Experimentally, MgTe (wurtzite, P63mc) has a density of 3.85 g/cm³. optB86b-vdW gives magnesium telluride (P4/nmm, no. 129) a theoretical density of 4.09 g cm⁻³ and an energy above the lowest-energy combination of other phases of 84 meV/atom. r²SCAN predicts that ScHf2Ir2PtSnBiTe (Imm2, no. 44) has a shear modulus of elasticity of 63 GPa and a modulus of elasticity of 164 GPa. r2SCAN+rVV10 predicts that ReGa2Sn (P42/mnm, no. 136) has a computed E_g (direct) of 0.50 eV. phonons alone in r2SCAN, at 300 K predicts that Sc2SiS (Cmcm, no. 63) has an electron mean free path λ at room temperature (r2SCAN, with any SOC correction) of 6.0 nm and a r2SCAN electron-phonon resistivity at room temperature, SOC-corrected where applicable of 38.84 μΩ cm.